AuCu in R-3m was studied in HSE06, where its density of states N(E) averaged over approximately EF ± 0.2 eV equals 0.245 states/eV per atom and its average electron speed at the Fermi level equals 13.58 10⁵ m/s.
Sc2HfN2 in Immm was studied in HISS, where its density of states N(E) averaged over approximately EF ± 0.2 eV equals 0.384 states/eV per atom.
Within rSCAN, GeNbRu4Zn2 in P4/mmm is found to have a density of states N(E) averaged over approximately EF ± 0.2 eV of 0.763 states/eV per atom.
Within LDA, CaAu2Sn2 in P21/m (remark: doubtful) is found to have a density of states N(E) averaged over approximately EF ± 0.2 eV of 0.331 states/eV per atom.
Within rMS-RPBEl, AuCuMgPd in Pmmm (constrained to the MgPtPdAu lattice) is found to have a density of states N(E) averaged over approximately EF ± 0.2 eV of 0.239 states/eV per atom and an average electron speed at the Fermi level of 8.150 10⁵ m/s.
InPdRhZn in F-43m (constrained to the CdRhPdZn lattice) was studied in PBEsol, where its density of states N(E) averaged over approximately EF ± 0.2 eV equals 0.485 states/eV per atom and its average electron speed at the Fermi level equals 5.378 10⁵ m/s.
Within LDA, CaFe2Si2 in I4/mmm is found to have a density of states N(E) averaged over approximately EF ± 0.2 eV of 0.917 states/eV per atom, a spin polarization near EF of -54.59 % and a largest atomic spin magnetic moment of 1.365 Bohr magnetons.
Within PBEsol, TiCo2Pt in P4/mmm (-0.75% biaxial strain in the (001) plane) (remark: doubtful: the cells may be in different spin or electronic states, so their differences needn't come from the stated change) is found to have a density of states N(E) averaged over approximately EF ± 0.2 eV of 0.850 states/eV per atom, an average electron speed at the Fermi level of 3.000 10⁵ m/s, a largest atomic spin magnetic moment of 0.000 Bohr magnetons, a strain energy per atom of -4.672 meV/atom and a mean in-plane stress σ∥ (positive = tensile) of -2.469 GPa.
HfTiAg in P4/nmm was studied in r2SCAN, where its density of states N(E) averaged over approximately EF ± 0.2 eV equals 0.627 states/eV per atom.
Within r2SCAN, BSeTiZr in P-6m2 (constrained to the ZrTiCSe lattice) is found to have a density of states N(E) averaged over approximately EF ± 0.2 eV of 0.460 states/eV per atom.
Hf2InC MAX phase in P63/mmc (at 12 GPa) was studied in HSE06, where its density of states N(E) averaged over approximately EF ± 0.2 eV equals 0.196 states/eV per atom.
Within BEEF-vdW, AuCdNi2 in P4/mmm (-1% strain applied along the [100] axis) is found to have a density of states N(E) averaged over approximately EF ± 0.2 eV of 1.051 states/eV per atom, an average electron speed at the Fermi level of 2.671 10⁵ m/s, a strain energy per atom of 0.440 meV/atom and a uniaxial stress (tension positive) of -0.498 GPa.